Simulation summary

Q: What does r2SCAN give for FePd6Al [P4/mmm]?
A: The electronic density of states near the Fermi level (within about 0.4 eV) is 0.687 states/eV per atom, the spin polarization near EF is -17.16 % and the maximum local spin moment is 3.577 μ_B.

Q: What does r2SCAN give for the (010) facet of Ta5Pt [Cmmm] (6.7 Å thick layer)?
A: The vacuum work function is 4.69 eV.